Calculated properties

Ti3Zr2Ge4 in Pnma, #62 | r2SCAN meta-GGA | elastic shear modulus 95 GPa | modulus of elasticity 233 GPa
Mn3Fe9Rh in P1, (02-3) surface | r2SCAN meta-GGA | surface energy γ 2.25 J m-2
beta-tantalum heminitride, isolated Ga solute atom | r2SCAN meta-GGA | dissolution energy of gallium 2.13 eV | heat of solution of gallium at its solubility limit 2.48 eV | Ga-induced volume change per dopant atom 0.1 Å3
CuCdGaS3 in I-42d | r2SCAN meta-GGA | magnetic moment per atom 0.00 μB/atom
SnZn2SiN4 in Pc, #7 | r2SCAN+rVV10 | B_0 182 GPa
ErVO4 in I41/a | r2SCAN+rVV10 (remark: 4f levels left out) | calculated band gap 3.05 eV
Ga6FeTb4Ge6 in Im-3m, #229 | r2SCAN meta-GGA (remark: 4f moments left out) | magnetic moment per atom 0.00 μB/atom
Ir2NaSi2 in I4/mmm, #139 | r2SCAN meta-GGA | calculated band gap 0.00 eV
Au7PS6 in P213 | r2SCAN meta-GGA | ΔH_f -0.07 eV per atom
GaAuBa in P63/mmc, #194, (0001) slab | r2SCAN meta-GGA | electron work function 1.79 eV
K3AsS3 in P213 | r2SCAN meta-GGA | theoretical density 2.31 g/cm³ | energy above the convex hull of competing phases -59 meV per atom | atomisation energy per atom 3.16 eV per atom
Hg2InBi5 in Cm, (11-2) surface | RPBE (remark: perhaps lowered by a distortion) | surface energy γ 0.05 J m-2
Rh3Y in P63/mmc, #194, (11-23) slab | r2SCAN+rVV10 | surface energy γ 2.39 J m-2
Y5Ge4 in Cmce, (100) surface | r2SCAN meta-GGA | r2SCAN E_ads(CH4, molecular) -0.21 eV
IrSrO3 in Cmcm, #63, neutral vacant oxygen site (VO) | r2SCAN meta-GGA | total magnetic moment change ΔM upon vacancy formation 0.51 μ_B
Sm3La in P63/mmc, #194 | r2SCAN meta-GGA | theoretical density 6.82 g/cm³ | electronic DOS g(E_F) 1.27 per eV per atom
Zn4Ba3 in Cmcm, #63, (010) slab | r2SCAN meta-GGA (remark: on (010), C next to Ba, H to Ba and Zn) | activation barrier E_a for dissociative adsorption of CH4(g) calculated with the r2SCAN functional 1.129 eV | r2SCAN dissociative adsorption energy of CH4 (adjacent fragments) 0.16 eV | CH4 dissociation TS energy (r2SCAN) 1.13 eV
RbNb3O8 in P21/m | DD-RSH-CAM with spin-orbit coupling | calculated band gap 6.60 eV
ordered In0.5Ga0.5O in R32, #155 | r2SCAN+rVV10 | average volume per atom 14.6 Å^3/atom
sulvanite-type copper tantalum telluride | r2SCAN+rVV10 | theoretical density 6.90 g/cm³ | energy above the convex hull of competing phases 229 meV per atom | atomisation energy per atom 3.88 eV per atom
Al2Nb3C in P4132, #213, interstitial chlorine atom (Cl_i) | r2SCAN meta-GGA | effective volume of one added chlorine atom 20.9 Å3 | change in the cell's net magnetic moment due to a single chlorine interstitial 0.00 μ_B
AlInCu2S4 in I-4, #82, (110) slab | r2SCAN+rVV10 | surface energy γ 0.73 J m-2
Cd11WAs24 in C222, #21, (001) slab | r2SCAN+rVV10 | surface energy γ 0.63 J m-2
Be2Hf in P6/mmm, #191, (10-12) slab | r2SCAN+rVV10 | electron work function 4.05 eV